PBEsol run on SnGe2Si4C3 (No. 8) (remark: doubtful: the cell and its end members may not have kept one structure) finished: mixing enthalpy with respect to Cm Sn3Si4C3 and Cm Ge3Si4C3 = -11.23 meV atom⁻¹
OFR2 run on Sn2GeSi4C3 (No. 8) (remark: doubtful: it includes the strain energy of another functional's geometry) finished: mixing enthalpy with respect to Cm Sn3Si4C3 and Cm Ge3Si4C3 = -1.812 meV atom⁻¹